Computed values

fluorite CaF$_2$, substitutional Ir impurity at the Ca site by DD-RSH-CAM (remark: this charge state isn't settled) -> shortest Ir–F separation, defect charge -4 2.62 angstrom, iridium displacement from the lattice site in the -4 charge state 1.17 angstrom, shortest Ir–Ca separation, defect charge -5 2.62 angstrom, iridium displacement from the lattice site in the -5 charge state 1.27 angstrom